rev-vdW-DF2 run on adsorbed SiH4 on tetragonal MoSi2(112) (Si termination, 4.8 Cl/nm² preadsorbed), in-plane cell area 1.24 nm² finished: Bader charge on the adsorbate (net) = 0.01 e, work function shift upon adsorption = -0.03 eV, ω_max of the adsorbate (harmonic) = 2187 cm^-1